Simulation summary

| Compound | Space group | Case | Theory | Remark | Result | measured |
|---|---|---|---|---|---|---|
| AgCuCdSnSe3S | P1 | - | r²SCAN | - | enthalpy of formation -0.44 eV atom⁻¹ | - |
| NbGe | P213 | - | LAK | - | N(E) within ~0.2 eV of EF 0.364 states/eV per atom | - |
| CdInPSe | R3m | - | MVS | - | effective mass of electrons 0.13 mₑ | - |
| strontium monoaluminate (SrAl₂O₄) | P2₁/m | - | r²SCAN | - | ε∞ (isotropic average) 3.115; directionally averaged long-wavelength refractive index 1.765 | SrAl2O4 (P21): refractive index = 1.663 (at 589 nm, greatest principal value) |
| V3Te | Pm-3m | - | PBEsol+DMFT | - | largest paramagnetic-state d-shell local moment at long times 0.233 μB; maximum instantaneous local moment of a d shell 1.843 μB; ratio of the quasiparticle effective mass to the band mass 1.339 | - |
| Li₂PbGeS₃Se | Cm | - | r²SCAN | doubtful | direction-averaged hole mass mh (harmonic mean) 0.533 mₑ | - |
| Ag2MgGeSe2Te2 | C2 | on the lattice of Ag2CdGeSe2Te2 | SevenNet-0 (machine-learned potential) | - | frequency of the lowest Γ-point optical mode (negative values denote imaginary frequencies) 28.82 cm-1 | - |
| Lu₂Ru₃Pt | R3̄m | - | PBEsol | without LO-TO splitting | maximum zone-center phonon frequency (no LO-TO splitting) 277 cm-1 | - |
| HfZr3Pd2 | P4mm | at 8 GPa | WC | - | N(E) within ~0.2 eV of EF 0.662 states/eV per atom | - |
| Rb₂SeCl₄IBr | I4mm | - | BLYP | - | enthalpy of formation -1.04 eV atom⁻¹ | - |
| yttrium orthoscandate (YScO₃) | Imma | - | PBEsol | - | volume per atom 12.3 A^3/atom | - |
| pyrochlore lutetium dititanate | - | +1% uniaxial strain along [001] | DD-RSH-CAM | - | calculated minimum direct energy gap 5.474 eV | - |
| GaBNAs | Amm2 | - | r²SCAN+D3(BJ) | - | ρ 4.315 g/cm³; average nearest-neighbor distance ⟨dNN⟩ 1.674 Å; lattice constant a 3.315 Å; b-axis length 3.956 Å; unit cell dimension c 9.948 Å; mean Ga-site bond distance (CN = 2) 1.924 Å | - |
| Tl₂Au₂Se₃S | Amm2 | -1.2% uniaxial strain along [010] | r²SCAN | - | calculated electronic band gap 0.00 eV | - |
| CaFePtSi₂ | I4̄m2 | - | optB86b-vdW | - | volume per atom 16.1 A^3/atom | - |
| YTlSTe | R3m | - | r²SCAN | - | effective mass of electrons 1.04 mₑ | - |
| V₅Sn | Cmmm | - | PET-OMat-S (machine-learned potential) | - | compression modulus 164 GPa | - |
| Ba₂MoO₄ | I4/mmm | - | HSE06 | without LO-TO splitting | maximum zone-center phonon frequency (no LO-TO splitting) 594 cm-1 | - |
| Mn₂OsSi | F4̄3m | - | PBEsol | not the ground state | Debye temperature from elastic wave velocities 502.2 K | - |
| ordered Sn₀.₂Si₀.₈ | Imma | - | SCAN | - | N(E) within ~0.2 eV of EF 0.104 states/eV per atom | - |
| Ni₅Au | P4/mmm | - | BLYP | - | enthalpy of formation 0.08 eV atom⁻¹ | - |
| Co₂Pt₈ZnCd | I4/mmm | - | PBEsol | without LO-TO splitting | maximum zone-center phonon frequency (no LO-TO splitting) 250 cm-1 | - |
| Ti₂HgBr₄ | C2/m | - | HSEsol | - | calculated electronic band gap 0.71 eV | - |
| CuSc₂O | R3m | +3% biaxial strain in the (0001) plane, other dimensions held | WC | - | N(E) within ~0.2 eV of EF 0.766 states/eV per atom; mean Fermi speed 2.238 10⁵ m/s | - |